DFT results

Crystal; System; Theory; Remark; Result
t-Hf₀.₅Zr₀.₅O₂ (001) slab in vacuum (P42/nmc, 6 cation layers); indexed on a 3.6 × 3.6 × 5.2 Å cell, Hf and Zr in alternate planes, with 1 NH3 taken up on each face per 26 Å² cell; r2SCAN on r2SCAN+rVV10 geometries; "not checked against measurements; the film left that phase as it relaxed, and what it became depends on the search; the bare film is only metastable"; integral adsorption energy per NH₃, starting from the uncovered film (negative for exothermic uptake) -1.488 eV
unsupported (010) nanosheet comprising 6 cationic layers of orthorhombic Pca21-ZrO₂; polar axis c, with 1 × (O added as a peroxide) on each face per 27 Å² cell; one-shot HSE06 on r2SCAN+rVV10 orbitals and geometries; "not checked against measurements; the bare film is only metastable"; "peroxide formation energy per added O, referenced to the clean slab and O₂ (negative = exothermic) 0.264 eV; IP − IP_bare (each from the bulk valence band edge and averaged over both faces) 0.03 eV"
t-HfO₂ (110) slab in vacuum (P42/nmc, 8 cation layers); indexed on a 3.6 × 3.6 × 5.2 Å cell, with 2 H2O taken up on each face per 26 Å² cell; LDA on r2SCAN+rVV10 geometries; "the same calculation in r2SCAN+rVV10 missed its lab check; the bare film is only metastable; it may have no barrier to the lower form; only metastable"; integral adsorption energy per H₂O, starting from the uncovered film (negative for exothermic uptake) -2.286 eV